Relaxed structures from a DFT study of Re on Hf's site in free-standing monolayer 1T-HfSe2

They can include metastable forms and reference structures, such as a clean host or a free molecule. Learned potentials proposed many of the starting structures, and made any amorphous part.

A slab (Hf35ReSe72, charge +1, net moment 2 μB), relaxed in HSE06:
108
Lattice="22.623 0 0 -11.3115 19.5921 0 0 0 19" pbc="T T F"
Se 5.631 1.079 7.921
Se 9.426 1.084 7.928
Se 13.212 1.083 7.946
Se -0.005 4.334 7.93
Se 3.75 4.337 7.919
Se 15.093 4.348 7.939
Se 18.869 4.332 7.941
Se 7.538 4.352 7.919
Se 11.318 4.352 7.93
Se -1.883 7.611 7.93
Se 1.88 7.615 7.925
Se 5.652 7.622 7.926
Se 9.428 7.627 7.93
Se 13.201 7.623 7.932
Se 16.974 7.615 7.934
Se -3.77 10.886 7.93
Se 0.001 10.886 7.931
Se 3.774 10.893 7.938
Se 7.545 10.902 7.946
Se 11.311 10.899 7.941
Se 15.081 10.895 7.935
Se -5.663 14.157 7.933
Se -1.884 14.152 7.933
Se 1.894 14.156 7.945
Se 13.185 14.175 7.945
Se -7.562 17.421 7.933
Se -3.778 17.414 7.929
Se 0.008 17.415 7.94
Se 1.794 1.036 7.952
Se 20.819 1.035 7.969
Se 16.993 1.079 7.957
Se 5.666 14.165 7.961
Se 9.431 14.178 7.96
Se 3.788 17.417 7.961
Se 7.557 17.424 7.964
Se 11.305 17.512 7.972
Re 0 -0.001 9.502
Hf 3.729 0.001 9.487
Hf 7.526 0.001 9.48
Hf 11.312 0 9.495
Hf 15.097 0 9.516
Hf 18.893 0.001 9.518
Hf -1.863 3.227 9.501
Hf 1.864 3.23 9.486
Hf 5.645 3.259 9.468
Hf 9.423 3.263 9.481
Hf 13.202 3.264 9.495
Hf 16.98 3.26 9.502
Hf -3.762 6.516 9.491
Hf -0.001 6.517 9.488
Hf 3.764 6.518 9.477
Hf 7.538 6.529 9.48
Hf 11.312 6.531 9.486
Hf 15.086 6.529 9.49
Hf -5.655 9.796 9.488
Hf -1.886 9.791 9.488
Hf 1.884 9.791 9.488
Hf 5.656 9.796 9.493
Hf 9.428 9.801 9.495
Hf 13.198 9.801 9.491
Hf -7.549 13.076 9.495
Hf -3.774 13.064 9.489
Hf -0.001 13.061 9.493
Hf 3.774 13.063 9.506
Hf 7.548 13.074 9.516
Hf 11.313 13.075 9.506
Hf -5.669 16.334 9.49
Hf -1.89 16.328 9.491
Hf 1.888 16.329 9.507
Hf 5.666 16.333 9.53
Hf -9.448 16.363 9.504
Hf 9.444 16.362 9.522
Se 0.005 2.08 11.034
Se 3.758 2.17 11.04
Se 7.528 2.176 11.034
Se 11.305 2.178 11.048
Se -1.877 5.423 11.05
Se 1.881 5.419 11.038
Se 5.648 5.431 11.032
Se 9.421 5.439 11.039
Se 13.196 5.443 11.048
Se -3.77 8.701 11.045
Se -0.001 8.698 11.044
Se 3.767 8.694 11.041
Se 7.539 8.7 11.047
Se 11.312 8.705 11.049
Se 15.083 8.707 11.048
Se -5.66 11.975 11.047
Se -1.889 11.969 11.046
Se -3.779 15.241 11.046
Se -5.678 18.511 11.041
Se -1.898 18.506 11.044
Se -9.508 18.556 11.036
Se 15.087 2.181 11.063
Se 18.869 2.175 11.068
Se 16.972 5.44 11.053
Se 1.881 11.966 11.053
Se 5.657 11.969 11.062
Se 9.431 11.973 11.065
Se 13.198 11.976 11.056
Se -0.007 15.237 11.054
Se 3.77 15.237 11.072
Se -7.553 15.255 11.053
Se 7.559 15.252 11.081
Se 11.318 15.252 11.072
Se 1.883 18.506 11.063
Se 5.677 18.512 11.08
Se 9.518 18.557 11.054
